{"compound": "zinc-blende gallium arsenide", "system": "Ga_As–Te_As complex, charge 0, spin 1/2, about Cs symmetry", "method": "HSE06", "N↑ − N↓ summed over all As atoms [electrons]": 0.32, "N↑ − N↓ summed over all Ga atoms [electrons]": 0.64, "N↑ − N↓ summed over all Te atoms [electrons]": 0.04}
{"compound": "low quartz (silica)", "system": "As_Si–S_O complex, charge 0, spin 1/2, about C1 symmetry", "method": "DD-PBE0 on HSE06 geometries", "N↑ − N↓ summed over all As atoms [electrons]": 0.28, "N↑ − N↓ summed over all O atoms [electrons]": 0.26, "N↑ − N↓ summed over all S atoms [electrons]": 0.45, "N↑ − N↓ summed over all Si atoms [electrons]": 0.01}